DFT results

| Crystal | Symmetry | System | Functional | Remark | Surface energy [J/m^2] |
|---|---|---|---|---|---|
| MgAl₂Te₄ | No. 121 | (001) slab, same orientation, cut at a different position | r²SCAN+rVV10 | may be polar | 0.8 |
| Ta₃Mo₄Re₂Fe | No. 123 | (102) slab | r²SCAN | - | 3.4 |
| Cs₂TlAs₇ | No. 19 | (001) slab | r²SCAN+rVV10 | perhaps lowered by a distortion | 0.3 |
| Sc3Ga2Al6Ge | C2/m | (001) surface | r²SCAN | - | 1.0 |